Crystal	Space group	Case	Theory	Remark	Result
the aqueous cleavage of the Si-O bond of Si(OSiH3)F2-OSiH3 (a cluster model of SiO2) by water (helped by H3PO4)	-	3 further explicit waters, etchant at 1 mol/L, associative path	PBE0-D3(BJ)/SMD//B3LYP-D4	this method missed its lab check; the change with temperature is unreliable	log10 of the Eyring rate per bond in s⁻¹ (80 °C, 1 mol/L of etchant) 2.7; log10 of the Eyring rate per bond in s⁻¹ (160 °C, 1 mol/L of etchant) 2.5
gaseous In(tfac)3	-	tfac: trifluoroacetylacetonato	PBE0-D3(BJ)	-	shortest In-O distance (centre to ligand) 2.134 Å; longest In-O distance (centre to ligand) 2.137 Å; intrinsic atomic orbital charge on the central In 1.38 e; Bader charge on the central In 2.10 e
hexagonal SiC	P63mc	(0001) 1SSF(3,1), p-type 4H, Zhdanov symbol counted toward the Si-face, p = 2×10²⁰ cm⁻³ free carriers	LDA on r2SCAN geometries	not checked against measurements	fault energy 17.6 mJ/m²
gaseous W(CO)(PH3)	-	name: carbonyl(phosphine)tungsten	r2SCAN-D4//ωB97X-D3(BJ)	not checked against measurements	vertical ionization energy 6.79 eV; adiabatic ionization energy 6.52 eV; vertical electron affinity 1.13 eV; adiabatic electron affinity 1.22 eV; anion vertical detachment energy 1.26 eV
interstitial O atom in a stack of amorphous Al2O3 between two W(110) electrodes, with 6.2 excess O atoms per nm²	-	N = 8.8×10¹³ cm⁻², inside the electrode at 3.3 Å from interface 1	r2SCAN meta-GGA	one site in one model; only its sign was checked against measurements	shift of the electron barrier (positive if the effective work function rises) 0.00 eV
freestanding (111)-oriented cubic Fm-3m HfO2 thin film with a thickness of 3 cation layers	-	clean slab with symmetry constraints	r2SCAN+rVV10	not checked against measurements	energy of the crystal that it was cut from relative to the bulk monoclinic (P21/c) phase 203.1 meV per cation
Cu in place of one Ta atom 0.8 Å below the Si-terminated TaSi2(10-12) surface	-	-	RPBE on rescaled rev-vdW-DF2 geometries	the same calculation in rev-vdW-DF2 missed its lab check on pure metals	substitution energy (Cu taken from solid Cu, Ta returned to solid Ta) 1.58 eV; segregation energy (from the like site 4.2 Å deep, negative if this site is favored) -1.67 eV
the reaction W(N(CH3)2)2* + H* → W(N(CH3)2)* + HN(CH3)2* on W(110)	-	-	RPBE//rev-vdW-DF2	this method puts whole depositions too far uphill	reaction energy (each species adsorbed separately) 1.40 eV
bare CoSi2(111), ending in a Si-Co-Si trilayer	-	F atom (in FS; bonded to S) of reacted SF4 (split into FS (on Co and Si) and 3 × F (on Si)), coverage 0.91 per nm²	r2SCAN ΔSCF on r2SCAN+rVV10 geometries	not checked against measurements; other products may be lower	core-level F 1s binding-energy shift (relative to F bonded to S in gaseous SF4, the mean over its unlike such atoms, after adding the adsorbate-free surface's work function) -4.31 eV; initial-state part of the F 1s shift (relative to F bonded to S in gaseous SF4, the mean over its unlike such atoms, after adding the adsorbate-free surface's work function) -0.49 eV; final-state (screening) part of the F 1s shift (relative to F bonded to S in gaseous SF4, the mean over its unlike such atoms, after adding the adsorbate-free surface's work function) -3.82 eV
Zr5Sn3Se	P63/mcm	r2SCAN structure	r2SCAN meta-GGA	-	mean Fermi velocity 3.81 ×10⁵ m/s
ZnO	-	N-Cu pair (N_O–Cu_Zn), charge +2, spin 1, about Cs symmetry, nucleus: O with 4 Zn at 1.94 to 1.97 Å, 2.89 Å from the atom with the most spin, mean of 2 alike	r2SCAN on HSE06 geometries	-	quadrupole coupling eQVzz/h of ¹⁷O 0.64 MHz; net spin on the atom (in its Voronoi cell) 0.017 electrons
a-InGaZnO4 model prepared by cooling at 270 K/ps	-	In atom (bonded to 6 O at 2.08 to 2.40 Å), quenched, defect-free, sample ID 8	r2SCAN with semicore states	such values missed their lab check, which had only other elements; a learned potential made the glass	quadrupole coupling C_Q of ¹¹⁵In 184 MHz
an intermediate of the gas-phase ligand exchange Ir(MeCp)(chd) + AlH3 → IrH(chd) + AlH2(MeCp)	-	singlet, with both the old and the new bonds; chd: 1,3-cyclohexadiene	ωB97X-D3(BJ)	-	Al-C distance (bond that the reaction forms) 2.00 Å; Al-C Mayer bond order (bond that the reaction forms) 1.11
diffusion of the Ge interstitial or interstitialcy along the Σ5 (310)[001] symmetric tilt grain boundary in diamond-cubic Si	-	q = 0	DD-PBE0	not checked against measurements; its electronic state is unsure	migration barrier (along [001]) 0.88 eV; migration barrier in the easiest direction minus the bulk's 0.21 eV; migration barrier in the easiest direction minus the bulk's, plus the segregation energy -1.13 eV
the gas-phase dissociative electron attachment e⁻ + CoF(CO)3 → Co(CO)3 + F⁻	-	-	PBE0-D3(BJ)//ωB97X-D3(BJ)	not checked against measurements; a ground state's spin is unsure	thermochemical threshold energy at 0 K 0.89 eV
ZnO adsorbed on Mo(110)	-	-	r2SCAN+rVV10//rev-vdW-DF2	the same calculation in rev-vdW-DF2 missed its lab check; some starts fell apart, so it may be short-lived	formation energy (against Zn(s), H2O(g) and H2(g)) -0.66 eV